Simulation summary

Task: estimate the DD-RSH-CAM result for Te vacancy in Sr2TeF2 (space group I4/mmm) (remark: further charges may be stable).
Answer: transition level above valence band (+2/+1) 2.07 eV, transition level below conduction band (+2/+1) 1.82 eV, transition level above valence band (+1/0) 2.74 eV and transition level below conduction band (+1/0) 1.14 eV

Task: estimate the r²SCAN+rVV10 result for the (0 0 1) facet of C14H16CdN2O6S (space group No. 15) (H termination above 2 O, from the bulk band edges).
Answer: electron affinity 3.28 eV

Task: estimate the hybrid DFT (HSE06) result for the (0 1 0) facet of RbHgSbSe3 (space group No. 14) (half a layer of Hg termination above RbSe, from the bulk band edges).
Answer: electron affinity 2.55 eV

Task: estimate the hybrid DFT (HSE06) result for the complex formed by an aluminum substitutional on zirconium and a lanthanum substitutional on hafnium in HfZrO4 (space group No. 7) (an ordered alloy) (remark: the host may rearrange around Al_Zr–La_Hf(0)).
Answer: transition level above valence band (0/-2) 1.53 eV and transition level below conduction band (0/-2) 4.06 eV

Q: What does r²SCAN with HSE06 band edges give for a fluorine substitutional on tellurium in Cu2CdGeTe2S2 (space group No. 5) (remark: further charges may be stable)?
A: The transition level above valence band (+1/-1) is 0.72 eV and the transition level below conduction band (+1/-1) is 0.33 eV.

Q: What does hybrid DFT (HSE06) give for the complex formed by an aluminum substitutional on scandium and a magnesium substitutional on scandium in cubic Sc2O3?
A: The binding energy (positive if they attract) (Al_Sc(0) + Mg_Sc(0) → Al_Sc–Mg_Sc(0)) is 0.17 eV and the binding energy (positive if they attract) (Al_Sc(0) + Mg_Sc(-1) → Al_Sc–Mg_Sc(-1)) is -0.08 eV.

Q: What does DFT (r2SCAN) give for a random alloy of MoCoB (space group I4/mcm)?
A: The formation energy is -0.13 eV/atom.

Q: What does DFT (r2SCAN) give for the (0 0 1) facet of Mg3Au2Sn (space group No. 123) (half a layer of Sn termination above Mg)?
A: The surface energy is 0.70 J/m2.

Q: What does r²SCAN+rVV10 give for a self-localized electron in SiSe2 (space group No. 122)?
A: The trapping energy is 0.12 eV, the level below conduction band is 1.06 eV, the distortion energy is 0.94 eV and the hopping barrier is 0.12 eV.

Task: estimate the r²SCAN with HSE06 band edges result for phosphorus on the germanium site in AgGeSiP3 (space group No. 8) (in the growth that favours it most).
Answer: formation energy with Fermi level at valence band top (charge +1) 1.29 eV, formation energy with Fermi level at valence band top (charge 0) 1.22 eV, formation energy with Fermi level at valence band top (charge -1) 1.34 eV, formation energy with Fermi level at valence band top (charge -2) 2.14 eV and formation energy with Fermi level at valence band top (charge -3) 2.92 eV

Q: What does DFT (r2SCAN) give for the (0 0 1) facet of Ca3MgO4 (space group No. 47) (half a layer of CaO termination above Ca)?
A: The outer atoms move out from slab middle (Ca) is -0.20 Å and the outer atoms move out from slab middle (O) is -0.11 Å.

Q: What does DFT (r2SCAN) give for the (10-110) facet of ScInS2 (space group No. 166) (S termination above ScIn, from the bulk band edges)?
A: The electron affinity is 3.84 eV.

Q: What does hybrid DFT (HSE06) give for K_i migration in zircon-type HfSiO4 (singly positive) (remark: this method missed its lab check)?
A: The migration barrier (along [0 0 1]) is 0.03 eV.

Task: estimate the r²SCAN+rVV10 result for GdOAt (space group No. 129).
Answer: sizes of spin moments (with spin-orbit coupling, Gd) 6.82 μB

Task: estimate the hybrid DFT (HSE06) result for a random alloy of ScInSi2O7 (space group C2/m).
Answer: calculated band gap with spin-orbit coupling 5.49 eV and calculated gap bowing 1.20 eV

Q: What does hybrid DFT (HSE06) give for the (110) surface of Ba3Se4I2 (space group C2/c) (ending in I over Se, from the bulk band edges)?
A: The electron affinity is 3.28 eV.